PtPdGeSi (space group P2₁/m, no. 11), -1% biaxial strain in the (001) plane; PBE; DOS near E_F (about ±0.2 eV) 0.297 states/eV per atom; E(ε) − E(0) 2.009 meV/atom; avg. in-plane stress (+ = tension) -1.920 GPa
NbSn₃S₈, two-dimensional crystal, +1% biaxial strain in its plane; r2SCAN; DOS near E_F (about ±0.2 eV) 0.357 states/eV per atom
TiPt₂NiSi₄ (space group Pm, no. 6), -2% uniaxial strain along [010]; LDA; DOS near E_F (about ±0.2 eV) 0.594 states/eV per atom
ω-titanium, at 2 GPa; optB88-vdW; DOS near E_F (about ±0.2 eV) 0.983 states/eV per atom; Fermi velocity averaged over the Fermi surface 2.306 10⁵ m/s
dicobalt silicide (space group P6₃/mmc, no. 194), at 6 GPa; PBEsol; DOS near E_F (about ±0.2 eV) 0.855 states/eV per atom
Au2O2Se (space group I4/mmm); PBE+D3 (remark: doubtful); DOS near E_F (about ±0.2 eV) 0.886 states/eV per atom
LaPt5 (space group P6/mmm); PBE+SOC (remark: doubtful); DOS near E_F (about ±0.2 eV) 0.717 states/eV per atom
Mg2AuCu3 (space group R-3m), -0.75% biaxial strain in the (0001) plane; PBE; DOS near E_F (about ±0.2 eV) 0.420 states/eV per atom; E(ε) − E(0) 1.041 meV/atom; avg. in-plane stress (+ = tension) -1.333 GPa